DFT results

[r²SCAN+rVV10] free-standing ZrO2 slab (parent phase: tetragonal P42/nmc, orientation: (101), cation layers: 6), indexed on a 3.6 × 3.6 × 5.2 Å cell, 1×2 cell, bare, 2 La for Zr and 1 O vacancy per 91 Å² cell, dopants in the second cation layer (remark: not checked against measurements; the k-mesh can miss a band edge): ionization potential (IP) at the face nearest the dopants = 6.47 eV, ionization energy at the surface far from the dopants = 7.32 eV, EA (surface nearest the dopants) = 2.42 eV, electron affinity E_ea of the film face away from the dopants = 3.27 eV, calculated energy gap (counting any surface states) = 4.05 eV